DFT results

(100) CsKPdH4 surface [I-4m2], 6.1 Å thick | PET-MAD-S 1.6 (machine-learned potential) | surface formation energy 0.2 J/m²